Computed values

a mean-field microkinetic model on rev-vdW-DF2 (worse than guessing on published processes) gives thermal atomic layer deposition of Rh on Rh(111) from RhF$_{6}$ and B$_{2}$H$_{6}$, with RhF$_{6}$ dosed first (doses: 10 Pa for 2 s then 100 Pa for 10 s, with 5 s purges) (remark: this model missed its lab check; saturation is unsure, as dense layers rebuild the surface; by-products leave only because the model's crowding weakens their binding; self-limited growth) a net GPC (Rh, 200 °C) of 11 atoms/nm², a net GPC (Rh, 300 °C) of 13 atoms/nm² and a net GPC (Rh, 400 °C) of 13 atoms/nm².
a mean-field microkinetic model on RPBE//rev-vdW-DF2 (worse than guessing on published processes) gives RhSi deposition by thermal ALD on (011)-oriented, silicon-terminated RhSi (isostructural with MnP, b < a < c) exposed to [RhCl(PF₃)₂]2 and then Si₂H₆ in each cycle (doses: 10 Pa for 2 s then 100 Pa for 10 s, with 5 s purges) (remark: this model missed its lab check; growth from the precursor alone may be false; some by-products' volatility is assumed; saturation is unsure, as dense layers rebuild the surface; self-limited growth) a net GPC (Rh, 300 °C) of 0.76 atoms/nm² and a net GPC (Si, 300 °C) of 0.90 atoms/nm².